DFT results

Q: What does TASK give for Zn on In's site near the interface of amorphous HfO2 on amorphous In2O3 (3.1 Å into the amorphous In2O3 from interface 1) (remark: one site in one model; a metastable level in HSE06; the glass itself may hold the carrier; includes a wider rearrangement of the stack; the same calculation in HSE06 missed its lab check)?
A: The thermodynamic transition level ε(0/-1) relative to the valence band maximum of amorphous In2O3 is 0.58 eV.